First-principles data

formula; case; method; remark; transition-state energy relative to the isolated neutral passivated site and gas-phase H2 [eV]
a Ga dangling bond (backed by three N) near the interface of SiO2 on the polar faces of Al0.25Ga0.75N; 0.6 Å into the Al0.25Ga0.75N from interface 1, the metal face, (0001), of Al0.25Ga0.75N against SiO2, total charge 0, reaction: among the atoms of Ga-H + H′2, a step that breaks Ga-H and H-H and forms Ga-O and H-H; RPBE; "one path at one site in one model; a more direct path may be much lower; the H2 is bound to the site; not checked against measurements"; 0.63